MgSeO$_{4}$ (Cmcm, No. 63), O vacancy, 8f lattice site located at 0, 0.24, 0.04 by DD-RSH-CAM (remark: further charges may be stable) -> (+/0) CTL above the VBM 2.66 eV, (+/0) CTL below the CBM 5.41 eV
(010)-oriented In$_{2}$Se surface (Pnnm, No. 58), terminated by half a plane of In over Se, In, In, Se, In, In, Se, In, In, Se and 2 In by r²SCAN+rVV10 -> work function φ 4.09 eV
HfS1.744O0.256 (P-3m1), random alloy by r²SCAN+rVV10 -> mixing energy per atom (ΔE$_{mix}$) 13.7 meV atom⁻¹, symmetric Margules parameter W 0.184 eV per shared site, density ρ 6.06 g/cm^3, (V − V$_{Vegard}$)/V$_{Vegard}$ 3.1 %
chalcopyrite CdGeP$_{2}$, Sb incorporated on the Ge sublattice by DFT-HSE06 -> (+/0) CTL above the VBM 1.54 eV, (+/0) CTL below the CBM 0.13 eV, (0/−) CTL above the VBM 1.60 eV, (0/−) CTL below the CBM 0.07 eV
(001)-oriented BiInS$_{2}$ surface (C2/m, No. 12), terminated by half a plane of In over S by r²SCAN+rVV10 -> work function φ 4.39 eV
monoclinic HfO2 (P21/c), S on O's site next to Sc on Hf's site by DFT-r2SCAN (remark: the host may rearrange around S_O–Sc_Hf(+7); S_O–Sc_Hf(+7) may not be converged; S_O–Sc_Hf(+5) may not be converged; a level of S_O–Sc_Hf may be missing) -> (7+/5+) CTL above the VBM -0.21 eV
2H delafossite AgCoO$_{2}$, Ni incorporated on the Co sublattice by r²SCAN with HSE06 band edges -> full width at half maximum of the emission band at 300 K for electron capture at charge +1 0.31 eV
AgZnPS4 (Pna21), Al on Zn's site by DD-RSH-CAM (remark: further charges may be stable) -> (+/−) CTL above the VBM 2.98 eV, (+/−) CTL below the CBM 0.94 eV, (−/3−) CTL above the VBM 3.70 eV, (−/3−) CTL below the CBM 0.22 eV
MgZn$_{7}$O$_{8}$ (P3m1, No. 156), small electron polaron by DFT-r2SCAN (remark: no self-trapped carrier was found) -> stabilisation energy of the self-trapped state 0.00 eV
(01-1)-oriented BiTaO$_{4}$ surface (P-1, No. 2), terminated by O over O and TaO, from the bulk band edges by DFT-r2SCAN -> ionization potential (IP) 8.08 eV
K$_{2}$SrP$_{4}$O$_{12}$ (I-4, No. 82), Cl incorporated on the O sublattice, at (0.11, 0.69, 0.04), Wyckoff 8g, synthesis conditions most conducive to this defect by r²SCAN with HSE06 band edges -> energy of formation for net charge +1 with the electron chemical potential at the VBM -2.36 eV, energy of formation for net charge 0 with the electron chemical potential at the VBM 2.71 eV, energy of formation for net charge -1 with the electron chemical potential at the VBM 6.43 eV
(100)-oriented AlV$_{3}$O$_{9}$ surface (C2/c, No. 15), terminated by half a plane of Al over O, from the bulk band edges by DFT-r2SCAN -> E$_{vac}$ − E$_{CBM}$ 5.75 eV
cristobalite-type BAsO4 (I-4), F on O's site by DFT-HSE06 -> (+/−) CTL above the VBM 3.98 eV, (+/−) CTL below the CBM 2.88 eV
Si2N2O (Cmc21), Si vacancy by DFT-HSE06 (remark: the host may rearrange around v_Si(-2); v_Si can rearrange into a lower defect) -> magnetic moment (q = -2) 0 Bohr magnetons
(100)-oriented A15 Cr$_{3}$Si surface, terminated by half a plane of Cr over Cr$_{2}$Si by DFT-r2SCAN -> work function φ 4.12 eV; vs experimental value: Cr3Si (phase not stated): work function = 3.23 eV (1400 K, thermionic emission)
BaMoO3(SeO3) (P21/c), La on Ba's site by DFT-HSE06 (remark: further charges may be stable) -> (+/0) CTL above the VBM 3.29 eV, (+/0) CTL below the CBM 1.13 eV